First-principles data

reaction 1/3 Ru3(CO)12(g) → Ru(s) + 4 CO(g) | rev-vdW-DF2 (remark: this method missed its lab check, putting depositions too far uphill) | reaction energy without zero-point or thermal corrections 3.20 eV | reaction Gibbs energy at 200 °C with all gaseous species at partial pressures of 1 bar 0.40 eV | reaction Gibbs energy at 300 °C with all gaseous species at partial pressures of 1 bar -0.13 eV | reaction Gibbs energy at 400 °C with all gaseous species at partial pressures of 1 bar -0.66 eV
the gas-phase reaction WOF4(NH2Me) → WOF4 + MeNH2 | PBE0-D3(BJ) (remark: this method missed its lab check) | bond strength as the dissociation enthalpy at T = 298 K 110.9 kJ/mol | reaction entropy at 298 K and 1 bar 154 J/(mol K)
Co-terminated fluorite CoSi2(210) with a flat, clean surface, primitive surface cell | r2SCAN | top interlayer relaxation Δd_12 (negative = contraction) -2.5 %
RhCl(CO)₂(a) → RhCl(CO)(a) + CO(a) on boron-precovered rhodium (111) at 23.8 B nm⁻², 1.01 nm² cell | harmonic transition-state theory on r²SCAN+rVV10//rev-vdW-DF2 (remark: the same calculation in rev-vdW-DF2 missed its lab check on clean surfaces' barriers; the layer has a lower arrangement that the search missed; the barrier may be too high, as the path starts above the reactants' lowest state; the surface itself rearranges; the layer rearranges into a lower form than its reference; the slab's lower magnetic state isn't used; may be too fast, as any rise to the separated fragments isn't counted) | reactive sticking coefficient at 300 °C (log10) 0.0
InGaZnO₄ in the amorphous phase, Zn atom (bonded to 5 O at 1.90 to 2.18 Å), defect-free, quenched sample 2 | HSE06 on r²SCAN geometries (remark: such values missed their lab check; a learned potential made the glass) | ⁶⁷Zn quadrupole coupling constant (C_Q) -18.6 MHz
amorphous Ga2O3, H atom (of a hydroxyl; nearest O at 0.998 and 1.61 Å; its O has Ga at 1.89 Å (which has 4 O), Ga at 1.94 Å (5 O)) at an O vacancy holding two H (charge +2; as one H on metal and a hydroxyl; the missing O was bonded to 3 Ga; nearest metals Ga at 1.8 Å, Ga at 1.9 Å, Ga at 2.2 Å, Ga at 2.8 Å and Ga at 2.9 Å) | LAK on r²SCAN geometries (remark: such values missed their lab check, which had only other elements; a learned potential made the glass) | ²H quadrupole coupling constant C_Q 0.194 MHz | EFG asymmetry parameter η 0.05
gaseous PtCl(CO)2⁺, singlet, cation of: dicarbonylchloroplatinum | ωB97X-D3(BJ) | ZPVE 0.499 eV | lowest harmonic wavenumber ν̃_min 70 1/cm | harmonic wavenumber of the highest-frequency mode 2336 1/cm
bond scission of adsorbed CH₂CH that gives CH₂* and CH* on the Si-terminated (110) surface of Mo₅Si₃ | RPBE//rev-vdW-DF2 (remark: not checked against measurements) | reaction energy with each species adsorbed separately -0.12 eV
a-Al₂O₃ with a surface OH coverage of 7.2 per nm², reaction O-H* + Hf(NMe2)4 → O-Hf(NMe2)3* + HNMe2 (Hf(NMe2)4 = tetrakis(dimethylamido)hafnium) at a full inhibitor layer of aniline (bound by aniline + OH* → C6H6N* + H2O; 4.5 per nm²), less one molecule per cell,, 1.11 nm² cell, gas at 10 Pa | transition-state theory on r²SCAN+rVV10 (remark: not checked against measurements; from a constrained structure, not a true saddle; one patch of a glass that a learned potential made; the slab has a lower form; with estimated vibrations) | log10(A / s⁻¹) for the reaction from the adsorbed state at 250 °C 8.9 | log10 of the rate constant from the adsorbed state in s⁻¹ at 250 °C -32.0
N in place of one Ti atom 0.2 Å below the TiN(100) surface, N relaxes off the site | RPBE on rescaled rev-vdW-DF2 geometries (remark: the same calculation in rev-vdW-DF2 missed its lab check on pure metals; metastable, as the impurity lies over 1 eV lower away from the site; reference state: run without spin, though it may be magnetic) | energy change on moving the impurity to this site from an equivalent site 4.2 Å below the surface -0.82 eV
amorphous Ta2O5 with 4.7 OH per nm², reaction [C5H7O2]* + HfCl4 → Cl* + [C5H7O2]HfCl3* at a full inhibitor layer of acetylacetone (enol) (bound by Hacac + OH* → C5H7O2* + H2O; 3.1 per nm²), 1.27 nm² cell | rev-vdW-DF2//r²SCAN+rVV10 (remark: not checked against measurements; from a constrained structure, not a true saddle; one patch of a glass that a learned potential made; the slab has a lower form; the top may be a constrained point on the way into the layer) | energy of the transition state with respect to the separated reactants -0.29 eV
Ag (Fm-3m), Cd on Ag's site at the top of the slip by 1/6[11-2] on (111) | r2SCAN | net atomic charge of Cd from Bader analysis, site nearest the fault plane 0.33 e | d_min(Cd–X) at the site nearest the fault plane, X = any neighboring atom 2.855 Å | Bader charge on Cd in the bulk-like region far from the fault 0.33 e | shortest bond length of Cd in the bulk-like region away from the fault 2.916 Å | relaxation volume Ω_rel in the bulk-like region distant from the fault 2.6 Å³
layer of CO adsorbed on the silicon/titanium-terminated (131) face of TiSi₂ in the C54 structure (indexed with a < b < c), 1.11 nm² cell | optB88-vdW//rev-vdW-DF2 (remark: not checked against measurements) | coverage-averaged adsorption energy at 12.7/nm², per adsorbate, negative when stable -0.97 eV
silicon at the coincidence-lattice interface of rhodium (111) with the nitrogen-terminated (111) face of TiN, one solute atom per 1.00 nm², matched at 16:13 surface cells, rotated by 13.9°, TiN strained by -0.4% and -0.4% | RPBE (remark: the same calculation in r2SCAN missed its lab check; an idealized interface, with no sites tried inside the TiN) | change in ideal work of separation per segregant atom, Rice-Wang thermodynamic model, segregant on the TiN fracture surface (negative if embrittling) 0.06 eV
Sc-Nb co-doped m-HfO₂ (P21/c), 3.12 cat% Sc and 3.12 cat% Nb, stress-free, one quasi-random Hf30ScNbO64 cell | r²SCAN+rVV10 | density (ρ) 9.903 g/cm³ | effective polar phonon frequency ω_eff 345 1/cm
CoCl₂ (101̄4) surface, reaction Co(NMe3)* + NMe3(g) → Co(NMe3)2* at a top Co atom (originally bonded to 5 Cl), 1.49 nm² cell | r²SCAN+rVV10 (remark: not checked against measurements) | ΔE_rxn for the ligand-uptake step -0.36 eV
decomposition of chemisorbed or physisorbed CHC to surface-bound C2 and H on Al/Ir-terminated IrAl(110) | r²SCAN+rVV10//rev-vdW-DF2 (remark: the same calculation in rev-vdW-DF2 missed its lab check) | activation energy from the adsorbed reactant 1.07 eV
gas-phase reaction e + AsO₂I → AsO₂ + I⁺ + 2e | PBE0-D3(BJ)//ωB97X-D3(BJ) (remark: not checked against measurements) | minimum energy thermochemically required for the reaction at 0 K 11.96 eV
surface decomposition of CHOH* to COH* + H* on the Al termination of RuAl(100) | harmonic transition-state theory on rev-vdW-DF2 (remark: this method missed its lab check on barriers) | log10 of the forward rate coefficient in s⁻¹ at 200 °C 2.7 | log10 of the forward rate coefficient in s⁻¹ at 300 °C 4.5 | log10 of the forward rate coefficient in s⁻¹ at 400 °C 5.8 | common logarithm of the rate constant of the back reaction in s⁻¹ per site, at 300 °C and unit coverages 8.5
non-crystalline Si₃N₄ with areal densities of 4.3 F and 4.3 NH per square nanometre, reaction RuO4 → RuO3* + O* (with further changes of bonds, opening one of the surface's Si-N bonds), 1.16 nm² cell | HSE06-D3(BJ)//r²SCAN+rVV10 (remark: r2SCAN+rVV10 missed its lab check on barriers; a higher saddle may lie on the way; an unconfirmed saddle; its edge-sharing tetrahedra may be unusually reactive; one patch of a glass that a learned potential made; the slab has a lower form) | activation barrier from the adsorbed state 1.15 eV | energy of the transition state with respect to the separated reactants 0.52 eV
MoCl₅ on hydroxylated wurtzite ZnO (101̄0) with 3.0 on-top OH, 3.0 bridging OH and 3.0 co-adsorbed H₂O molecules per nm², coverage 0.75 per nm², reacted: split into MoOCl4 (with O from the surface, unbound) and Cl (on Zn), 1 Mo-Cl bond opened | ωB97M-V//r²SCAN+rVV10 (remark: not checked against measurements; other products may be lower) | reactive chemisorption energy, gas-phase reference (negative = exothermic) -3.65 eV
an isolated pair of neutral Be and Ca atoms, lowest electronic state found, the interaction energy over the bare nuclei's repulsion | scalar-relativistic r²SCAN (remark: not checked against measurements) | screening function at r = 1.3 Å 0.0102 | screening function at r = 1.4 Å 0.00820 | screening function at r = 1.5 Å 0.00671 | screening function at r = 1.6 Å 0.00553 | screening function at r = 1.8 Å 0.00369 | screening function at r = 2 Å 0.00242
gaseous Si(nPr)Cl2, name: dichloro(propyl)silicon | binary-encounter-Bethe (BEB) theory on Hartree-Fock orbitals with an ωB97M-V threshold (remark: not checked against measurements) | electron-impact ionisation rate coefficient for Maxwellian electrons at kT = 2 eV 4.1e-16 m³/s | electron-impact ionisation rate coefficient for Maxwellian electrons at kT = 3 eV 3.2e-15 m³/s | electron-impact ionisation rate coefficient for Maxwellian electrons at kT = 5 eV 2.1e-14 m³/s | electron-impact ionisation rate coefficient for Maxwellian electrons at kT = 10 eV 1.1e-13 m³/s
an antiparallel bilayer of MoSe2 on WSe2 in AbA CbC stacking, sites lettered from the bottom, anions in capitals, strained to a common lattice | optB86b-vdW (remark: not checked against measurements; sensitive to the choice of valence shells) | relative stacking energy (AbA BaB set to zero) 23.71 meV per unit cell | interlayer separation measured between the facing planes of atoms 3.287 Å